First-principles data

Within PBEsol, Pb_Al in NiAs-type aluminium arsenide [P63/mmc] (on 1 of 18 sublattice sites) is found to have a substitutional energy of 1.7 eV.

Within PBEsol, Ca2PN3(001) surface [Cmce] (5.6 Å thick) is found to have an E_surf of 1.2 J m-2.